1. copper niobate (CuNb2O6) in I222, orthorhombic: r2SCAN+U highest magnetic moment on any atom 0.70 μB, saturation magnetization 0.00 T, energetic preference for ferromagnetism over the lowest-lying alternative ordering -4 meV per magnetic atom
2. CeBiMg2Mo6O24 in P21: DFT (r2SCAN) (remark: the magnetic order is undecided) highest magnetic moment on any atom 0.12 μB, saturation magnetization 0.02 T
3. LaNb4S8 (lanthanum niobium sulfide) in P6_3/mmc, hexagonal: DFT (r2SCAN) (remark: the magnetic order is undecided) highest magnetic moment on any atom 0.09 μB, saturation magnetization 0.02 T, modulus of the electron spin polarization P(EF) 17 %, energetic preference for ferromagnetism over the lowest-lying alternative ordering 1 meV per magnetic atom
4. Ba5IrO8 (barium iridium oxide) in P-1, triclinic: DFT (r2SCAN) highest magnetic moment on any atom 1.16 μB, saturation magnetization 0.00 T, energetic preference for ferromagnetism over the lowest-lying alternative ordering -12.3 meV per magnetic atom
5. Cu3NiO6 in Cmmm: DFT (r2SCAN) (remark: the magnetic order is undecided) highest magnetic moment on any atom 0.95 μB, saturation magnetization 0.26 T, modulus of the electron spin polarization P(EF) 7 %, energetic preference for ferromagnetism over the lowest-lying alternative ordering -2 meV per magnetic atom
6. Cu3Nb4O11 (copper niobium oxide) in R-3c, rhombohedral: DFT (r2SCAN) (remark: the magnetic order is undecided) highest magnetic moment on any atom 0.20 μB, saturation magnetization 0.05 T, modulus of the electron spin polarization P(EF) 51 %, energetic preference for ferromagnetism over the lowest-lying alternative ordering 2 meV per magnetic atom
7. TiTaO4 in I41md: DFT (r2SCAN) highest magnetic moment on any atom 0.61 μB, saturation magnetization 0.00 T, energetic preference for ferromagnetism over the lowest-lying alternative ordering -11 meV per magnetic atom
8. Pr4N2F in R-3m, rhombohedral: DFT (PBEsol) (remark: 4f moments left out; the magnetic order is undecided) highest magnetic moment on any atom 0.05 μB, saturation magnetization 0.05 T, modulus of the electron spin polarization P(EF) 1 %
9. Bi4RuNb11O36 in P-1: DFT (r2SCAN) highest magnetic moment on any atom 1.46 μB, saturation magnetization 0.00 T, energetic preference for ferromagnetism over the lowest-lying alternative ordering -12 meV per magnetic atom
10. Li2Ni31O32 (lithium nickel oxide) in R-3m, rhombohedral: r2SCAN+U highest magnetic moment on any atom 1.66 μB, saturation magnetization 0.04 T, energetic preference for ferromagnetism over the lowest-lying alternative ordering -105 meV per magnetic atom
11. SrLa6Mn4Fe3GaO24 in R3, rhombohedral: hybrid DFT (HSE06) highest magnetic moment on any atom 3.90 μB, saturation magnetization 0.00 T
12. Ti4Co9Al3 in I4/mmm: DFT (r2SCAN) highest magnetic moment on any atom 2.27 μB, saturation magnetization 0.58 T, modulus of the electron spin polarization P(EF) 73 %, energetic preference for ferromagnetism over the lowest-lying alternative ordering 20 meV per magnetic atom
13. NaCu6O8 (sodium copper oxide) in Pmn2_1, orthorhombic: DFT (r2SCAN) highest magnetic moment on any atom 0.47 μB, saturation magnetization 0.07 T, modulus of the electron spin polarization P(EF) 98 %
14. GdBi11Ge12Te36 in C2: r2SCAN+rVV10 (remark: the magnetic order is undecided) highest magnetic moment on any atom 7.03 μB
15. AgIrO3 (silver iridium oxide) in Pmma, orthorhombic: DFT (r2SCAN) (remark: the magnetic order is undecided) highest magnetic moment on any atom 0.11 μB, modulus of the electron spin polarization P(EF) 10 %, energetic preference for ferromagnetism over the lowest-lying alternative ordering 1 meV per magnetic atom
16. TiMnSb in F-43m: DFT (r2SCAN) highest magnetic moment on any atom 3.13 μB, saturation magnetization 0.35 T, modulus of the electron spin polarization P(EF) 18 %
17. Sc8RuPd5CuAu in P4/nmm: DFT (r2SCAN) highest magnetic moment on any atom 0.35 μB, saturation magnetization 0.03 T, modulus of the electron spin polarization P(EF) 2 %, energetic preference for ferromagnetism over the lowest-lying alternative ordering 22 meV per magnetic atom
18. Pd15Se2 (palladium selenide) in Pmma, orthorhombic: DFT (r2SCAN) (remark: the magnetic order is undecided) highest magnetic moment on any atom 0.46 μB, saturation magnetization 0.15 T, modulus of the electron spin polarization P(EF) 49 %, energetic preference for ferromagnetism over the lowest-lying alternative ordering 0.0 meV per magnetic atom
19. lanthanum monosilicide (LaSi) in Cmcm, orthorhombic: DFT (r2SCAN) (remark: the magnetic order is undecided) highest magnetic moment on any atom 0.07 μB, saturation magnetization 0.03 T, modulus of the electron spin polarization P(EF) 0.00 %
20. CrNbN in P4/nmm: DFT (r2SCAN) highest magnetic moment on any atom 1.33 μB, saturation magnetization 0.00 T, modulus of the electron spin polarization P(EF) 0.00 %, energetic preference for ferromagnetism over the lowest-lying alternative ordering -50 meV per magnetic atom
21. PuB6O12 in R-3, rhombohedral: r2SCAN+rVV10 (remark: the magnetic order is undecided) highest magnetic moment on any atom 2.12 μB, saturation magnetization 0.11 T, energetic preference for ferromagnetism over the lowest-lying alternative ordering 0.0 meV per magnetic atom
22. Ce4N3 (cerium nitride) in Pm-3m, cubic: DFT (r2SCAN) (remark: the magnetic order is undecided) highest magnetic moment on any atom 0.68 μB, saturation magnetization 0.03 T, modulus of the electron spin polarization P(EF) 13 %, energetic preference for ferromagnetism over the lowest-lying alternative ordering -11.5 meV per magnetic atom
23. CeHfN2 in R-3m: DFT (r2SCAN) (remark: the magnetic order is undecided) highest magnetic moment on any atom 0.31 μB, saturation magnetization 0.00 T, modulus of the electron spin polarization P(EF) 0.00 %, energetic preference for ferromagnetism over the lowest-lying alternative ordering -3 meV per magnetic atom
24. Ca2Ni14B (calcium nickel boride) in P4_2/mnm, tetragonal: DFT (r2SCAN) highest magnetic moment on any atom 0.77 μB, saturation magnetization 0.35 T, modulus of the electron spin polarization P(EF) 60 %, energetic preference for ferromagnetism over the lowest-lying alternative ordering 15 meV per magnetic atom